DFT results

## the gas-phase dissociative electron attachment e⁻ + MoO2Cl → MoOCl + O⁻
ωB97M-V//ωB97X-D3(BJ) results
remark: not checked against measurements; unsure, as CCSD(T) disagrees
thermochemical threshold energy at 0 K: 4.58 eV

## pristine W(110), reaction HfCp2Cl2 → HfC10H8Cl* + H* + H* + Cl* (in which further bonds part too; HfCp2Cl2 = dichlorobis(cyclopentadienyl)hafnium), supercell area of 1.13 nm²
rev-vdW-DF2//r²SCAN+rVV10 results
remark: not checked against measurements; other bonds change too
reaction energy (from the separated reactants to the adsorbed products, with the surface annealed): -5.30 eV

## amorphous mixed oxide of indium, gallium and zinc in the atomic proportions 1:3:6, Ga atom (neighbours O at 1.78, 1.82 and 1.84 Å; nearest metal Ga at 2.62 Å; 5.09 Å from the defect) at an O vacancy (charge +1; the missing O was bonded to 1 Ga and 3 Zn; nearest metals Zn at 2.1 Å, Zn at 2.2 Å, Zn at 2.5 Å, Ga at 2.5 Å and Ga at 3.1 Å)
r2SCAN results
remark: a learned potential made the glass; this form is never the stable one in HSE06
net s spin on the atom (in its PAW sphere): 0.036 electrons
net p spin on the atom (in its PAW sphere): 0.084 electrons
net d spin on the atom (in its PAW sphere): 0.022 electrons

## Ru(0001)-p(2×2)-O (θ = 1/4, hcp sites), F atom (bonded to Ta; one of 4 alike) of intact adsorbed TaF5, areal coverage of 0.99 per square nanometer
RPBE ΔSCF on r²SCAN+rVV10 geometries results
remark: its lab check passed, but had no case like this
core-level F 1s binding energy (from the Fermi level, calibrated to one measured line): 684.48 eV

## amorphous In-Ga-Zn oxide (In:Ga:Zn = 5:1:6), O atom (neighbours Zn at 2.03 Å (which has 4 O), In at 2.12 Å (6 O), Zn at 2.16 Å (5 O), In at 2.20 Å (5 O); H at 2.27 Å; 2.27 Å from the defect) at interstitial H (charge 0; as H on metal; nearest metals Zn at 1.8 Å, Zn at 1.9 Å, In at 2.1 Å, Zn at 2.1 Å and In at 3.2 Å)
HSE06 on r²SCAN geometries results
remark: a learned potential made the glass; the structure isn't a minimum in HSE06; this form is never the stable one in HSE06
net s spin on the atom (in its PAW sphere): 0.005 electrons
net p spin on the atom (in its PAW sphere): 0.116 electrons

## a-Si<sub>3</sub>N<sub>4</sub> with 4.3 NH<sub>2</sub>/nm² and 4.3 NH/nm², reaction N-H* + HfCpCl3 → N-Hf(C5H5)Cl2* + HCl (HfCpCl3 = trichloro(cyclopentadienyl)hafnium) at a full inhibitor layer of acetylacetone (enol) (bound by Hacac + NH2* → C5H7O2* + NH3; 3.4 per nm²), less one molecule per cell,, A = 1.16 nm², P = 10 Pa
transition-state theory on rev-vdW-DF2//r²SCAN+rVV10 results
remark: not checked against measurements; from a constrained structure, not a true saddle; its edge-sharing tetrahedra may be unusually reactive; one patch of a glass that a learned potential made; the separated products may be too high; the slab has a lower form; with estimated vibrations
log10 of the net rate per site in s⁻¹, ignoring competing reactions (150 °C): -20.3
log10 of the net rate per site in s⁻¹, ignoring competing reactions (250 °C): -17.1
log10 of the net rate per site in s⁻¹, ignoring competing reactions (350 °C): -15.0

## Zn/Si co-substituted wurtzite GaN with cation-site fractions of 8.33% Zn and 8.33% Si, fully relaxed, single Ga<sub>40</sub>Zn<sub>4</sub>Si<sub>4</sub>N<sub>48</sub> SQS
LDA results
remark: the same calculation in r2SCAN+rVV10 missed its lab check
optical permittivity perpendicular to c: 5.64
optical permittivity along c: 5.85

## gas-phase reaction Zr(NHiPr)(NMe2)3 → ZrH(NMe2)3 + HN=CMe2
ωB97M(2)//PBE0-D3(BJ) results
remark: not checked against measurements
reaction enthalpy at 298 K: 173.0 kJ/mol

## reaction HI* → H* + I* on Al-terminated θ-CuAl2(001) precovered with 10.9 F per nm², A = 1.46 nm²
optB88-vdW//rev-vdW-DF2 results
remark: the same calculation in rev-vdW-DF2 missed its lab check on clean surfaces' barriers; the surface itself rearranges; the layer has a lower arrangement that the search missed; counts from the reactant's rearranged layer; the top may be too high, as its layer is in a higher form than the reactant's; the search may have missed a lower arrangement of the layer; may include a further rebuilding of the surface; only an estimate, as no saddle converged; the top lies below the separated reactants or products
reverse activation barrier from the separately adsorbed products: 2.10 eV

## surface reaction TiCl<sub>2</sub>(ads) + H(ads) → TiCl(ads) + HCl(ads) on γ-TiAl(110), Al-terminated
harmonic transition-state theory on RPBE//rev-vdW-DF2 results
log10 of the backward rate constant in s⁻¹ (300 °C, per site at unit coverages): 11.5

## V_O with added S near the a-SiO<sub>2</sub>/a-InGaZnO<sub>4</sub> interface (model 2), d<sub>int</sub> = 6.6 Å (in a-InGaZnO<sub>4</sub>, from interface #1)
r2SCAN results
remark: one site in one model; a metastable level in HSE06; the glass itself may hold the carrier; the same calculation in HSE06 missed its lab check
transition level above valence band of amorphous InGaZnO4 (+2/+1): 1.13 eV

## Ta(110) with one in four surface atoms substituted by Ge
r²SCAN+rVV10 results
remark: the clean slab's structure differs between functionals; the added element's arrangement is assumed
d-band centre of top-layer Ta relative to the Fermi level: 1.08 eV

## pristine Cu(111), HfCl4 adsorbed on a full inhibitor layer of 3-hexyne (bound by hexyne → C6H9* + ½ H2; 2.7 per nm²), supercell area of 1.48 nm²
rev-vdW-DF2//r²SCAN+rVV10 results
remark: not checked against measurements; the inhibitors move aside, over an unknown barrier
molecular adsorption energy (negative if bound): -0.65 eV

## m-ZrO<sub>2</sub> (-101) slab in vacuum (P21/c, 12 cation layers), zero adsorbate coverage
one-shot HSE06 on r²SCAN+rVV10 orbitals and geometries results
remark: not checked against measurements; the k-mesh can miss a band edge
ionisation energy (mean of both faces): 7.34 eV
electron affinity (mean of both faces): 1.92 eV
calculated band gap (counting any surface states): 5.42 eV

## Pca2_1 HfO<sub>2</sub> (111) slab in vacuum (2 cation layers), polar axis [001], (1×2) surface cell of 90 Å², 1 O²⁻ per cell transferred from the P− to the P+ surface, signs refer to the as-cut polarization
PBEsol on r²SCAN+rVV10 geometries results
remark: not checked against measurements
energy of the crystal that it was cut from relative to the bulk monoclinic (P21/c) phase: 60.0 meV per cation

## a-InGaZnO<sub>4</sub> (cooling rate 270 K/ps), Zn atom (neighbours O at 1.94, 2.07 and 2.08 Å; nearest metal In at 2.82 Å; 1.66 Å from the defect) with the most spin in its sphere at an O vacancy holding one H (charge 0; as H on metal; the missing O was bonded to 1 In, 1 Ga and 1 Zn; nearest metals Zn at 1.7 Å, In at 2.1 Å, Ga at 2.5 Å, Zn at 3.2 Å and Zn at 3.5 Å)
r2SCAN results
remark: a learned potential made the glass; this form is never the stable one in HSE06
net s spin on the atom (in its PAW sphere): 0.088 electrons
net p spin on the atom (in its PAW sphere): 0.060 electrons
net d spin on the atom (in its PAW sphere): 0.000 electrons

## gaseous ZnEt(OH), name: ethyl(hydroxo)zinc
r²SCAN-D4//ωB97X-D3(BJ) results
remark: not checked against measurements
vertical ionization energy: 9.60 eV
adiabatic ionization energy: 9.11 eV

## NiCl<sub>2</sub>(s) (R-3m), etch reaction NiCl2(s) + Hacac(g) → NiCl(acac)(g) + HCl(g)
HSE06-D3(BJ)//r²SCAN+rVV10 results
remark: only r2SCAN+rVV10 has a lab check's verdict
overall reaction energy per atom removed: 2.29 eV

## LiRhSn<sub>4</sub> (I4/mcm), r2SCAN-relaxed structure
HSE06 + Boltzmann transport with a constant mean free path results
remark: not checked against measurements
transverse orbital magnetoresistance Δρ/ρ (averaged over three axes, with field times mean free path at 100 T nm): 5.0 %
transverse orbital magnetoresistance Δρ/ρ (averaged over three axes, with field times mean free path at 1000 T nm): 130 %
longitudinal orbital magnetoresistance Δρ/ρ (averaged over three axes, with field times mean free path at 100 T nm): 2.7 %
longitudinal orbital magnetoresistance Δρ/ρ (averaged over three axes, with field times mean free path at 1000 T nm): 30 %

## gas-phase ion-pair formation e⁻ + Mo(NtBu)2H2 → Mo(NtBu)H2⁻ + NtBu⁺ (rearranged) + e⁻
r²SCAN-D4//ωB97X-D3(BJ) results
remark: not checked against measurements; the double hybrid and the other functionals disagree
thermochemical threshold energy at 0 K: 9.87 eV

## aqueous [Zn(HO2)(OH)(H2O)3], distorted trigonal bipyramidal, singlet, ligand bound by 1 O, protonated at O; ligand, in any protonation state: peroxide
ωB97M-V/SMD//B3LYP-D4 with no outer waters results
intrinsic atomic orbital charge on Zn: 1.54 e
intrinsic atomic orbital charge on the HO2 ligand: -0.80 e
mean intrinsic atomic orbital charge per water ligand: 0.03 e
intrinsic atomic orbital charge on the hydroxide ligand: -0.84 e
intrinsic atomic orbital charge on the most positive H: 0.434 e

## gas-phase reaction GaF3(CO) → GaF3 + CO
PBE0-D3(BJ) results
Ga-C distance to the leaving ligand in the reactant: 2.270 Å
total Wiberg-Mayer bond order to the leaving ligand: 0.42
relaxed force constant of the bond that breaks: 49 N/m
Bader charge on the leaving ligand in the reactant: 0.10 e
electronic dissociation energy to unrelaxed fragments: 64 kJ/mol

## the gas-phase ion-pair formation e⁻ + BFI → BI⁺ + F⁻ + e⁻
ωB97M-V//ωB97X-D3(BJ) results
remark: not checked against measurements
thermochemical threshold energy at 0 K: 11.56 eV

## HCOO adsorbed on Cl-precovered Mo(110) with 5.3 Cl atoms per nm², A = 1.12 nm²
optB88-vdW//rev-vdW-DF2 results
remark: the same calculation in rev-vdW-DF2 missed its lab check on clean surfaces; the layer rearranges into a higher form than its reference, and a lower one may exist
formation energy (against H2O(g), CH4(g) and H2(g)): 0.08 eV
change in adsorption energy from the clean surface (positive if weaker): 0.34 eV